DFT results

Mg2CdZnO4 (Pm), neutral Mg vacancy (site 1 of 4), 32-atom cell, from the pure elements / HSE06 (remark: doubtful: it includes the strain energy of another functional's geometry) / defect formation energy: 8.70 eV
δ-Pd2Al3, Y(Pd) defect, substitution level 1/18 / r²SCAN+SOC / density of states N(E) averaged over approximately EF ± 0.4 eV: 0.240 states/eV per atom
W2TiMoTe8 (Pmm2), In(Ti) defect, substitution level 1/4 / PET-MAD-S 1.6 (machine-learned potential) (remark: doubtful: it includes the strain energy of another functional's geometry) / ΔE_sub: 3.06 eV
SrZn2P2 (P-3m1), (11-20) surface, 4.0 Å film / MACE-MPA-0 (machine-learned potential) / E_surf: 0.66 J m-2
Mg2La3Ag (C2/m) / PBEsol / density of states N(E) averaged over approximately EF ± 0.4 eV: 1.026 states/eV per atom
half-Heusler TiRhSb, Sc(Ti) defect, substitution level 1/8 / RS-DDH / calculated maximum bandgap in the neighbourhood of the Fermi energy: 0.878 eV / calculated electronic gap between occupied and empty levels: 0.000 eV
ferroelectric LiNbO3 (R3c) / DD-PBE0 / calculated band-gap energy: 5.09 eV [observed: band gap 4.0 eV (approximate)]
TaNb2W2Mo(010) (Amm2), film 9.0 angstroms in thickness / SCAN+rVV10 / density of states N(E) averaged over approximately EF ± 0.2 eV: 0.834 states/eV per atom